Simulation summary

ScHfIrCo (F-43m), neutral Co-on-Sc antisite, 32-atom cell, from the pure elements | optPBE-vdW (remark: doubtful: it includes the strain energy of another functional's geometry) | energy of formation: 2.00 eV
ordered ZnS0.375Te0.625 (Pm, #6), neutral zinc-site vacancy (site 5 of 8), pure-element reservoirs, 32-atom supercell | r2SCAN meta-GGA | energy of formation: 2.36 eV
Zr3N (R-3c, #167), neutral nitrogen-site vacancy, supercell of 32 atoms, under nitrogen-rich conditions | rev-vdW-DF2 (remark: doubtful: it includes the strain energy of another functional's geometry) | energy of formation: 4.18 eV
Pd6WMg (P4/mmm, #123), neutral palladium-on-tungsten antisite, pure-element reservoirs, 32-atom supercell | PET-OMAD-S (machine-learned potential) | energy of formation: 0.18 eV
NiPd3Se4 (P42/m, #84), neutral interstitial nickel, pure-element reservoirs, 32-atom supercell | r2SCAN meta-GGA | energy of formation: 1.07 eV
RuMo2NbN4 (P3m1, #156), neutral ruthenium-on-molybdenum antisite (site 2 of 2), pure-element reservoirs, 32-atom supercell | DFT (PBEsol) | energy of formation: 1.98 eV
Ga2In2Se5Te (P1, #1), neutral selenium-site vacancy (site 1 of 5), pure-element reservoirs, 30-atom supercell | PBEsol+D3(BJ) (remark: doubtful: it includes the strain energy of another functional's geometry) | energy of formation: 1.22 eV
Al5Ir (I4/mcm, #140), neutral interstitial hydrogen, supercell of 24 atoms, under iridium-rich conditions | DFT (PBEsol) | energy of formation: 0.01 eV
Ru7Zr4Si6 (Im-3m, #229), neutral ruthenium-site vacancy (12-fold site), pure-element reservoirs, 34-atom supercell | r2SCAN meta-GGA | energy of formation: 1.94 eV
AgTlS (Pnma), neutral Cu interstitial, 24-atom cell, from the pure elements | r²SCAN-L (remark: doubtful: it includes the strain energy of another functional's geometry) | energy of formation: 1.15 eV
Sn2HfSiO8 (Immm, #71), neutral hafnium-on-tin antisite, pure-element reservoirs, 24-atom supercell | SevenNet-0 (machine-learned potential) | energy of formation: -5.50 eV
GaZnIr2 (P4/mmm, #123), neutral gallium-on-zinc antisite, pure-element reservoirs, 32-atom supercell | r2SCAN meta-GGA | energy of formation: -0.67 eV
AlCu3Sc2 (P63/mmc, #194), neutral aluminum-on-scandium antisite, pure-element reservoirs, 36-atom supercell | r²SCAN+rVV10 (remark: doubtful: it includes the strain energy of another functional's geometry) | energy of formation: 0.30 eV
PtCo2Te4 (Fd-3m, #227), neutral platinum-site vacancy, pure-element reservoirs, 28-atom supercell | HSE06 hybrid DFT (remark: doubtful: it includes the strain energy of another functional's geometry) | energy of formation: 0.74 eV
ordered PbS0.75Te0.25 (Amm2, #38), neutral lead-on-tellurium antisite, pure-element reservoirs, 32-atom supercell | r2SCAN meta-GGA | energy of formation: 2.60 eV
LaBaNO (R3m, #160), neutral barium-on-lanthanum antisite, pure-element reservoirs, 28-atom supercell | DFT-LDA (remark: doubtful: it includes the strain energy of another functional's geometry) | energy of formation: 2.63 eV